Crystal	Space group	Theory	Wavelength at the reflectance minimum [nm]	R_min at the reflectivity dip [%]
Ba2RhPd3As4	P-4m2, No. 115	r2SCAN	440	27